Simulation summary

| Crystal | System | Method | Remark | C 1s binding energy (referenced to the vacuum level of the adsorbate-free surface, calibrated to one measured line) [eV] |
|---|---|---|---|---|
| α-cristobalite SiO2(101) with 4.9 single silanols per nm² | C atom (in a molecule with no bond to the surface; bonded to 3 H and Si; one of 3 alike) of intact adsorbed SiMe3(OEt), coverage 0.61 per nm² | r2SCAN ΔSCF on r2SCAN+rVV10 geometries | its lab check passed, but had no case like this | 289.69 |